r2SCAN gives PPtSc (P-6m2) a D_calc of 8.84 g/cm3, a ΔE vs. competing phases of 18 meV/atom, a cohesive energy of the solid of 5.70 eV per atom and a DOS at EF of 0.37 per eV per atom.
r2SCAN predicts that Ga5Ni7 (Immm) has a D_calc of 9.00 g/cm3, a ΔE vs. competing phases of 43 meV/atom, a cohesive energy of the solid of 4.23 eV per atom and a DOS at EF of 0.58 per eV per atom.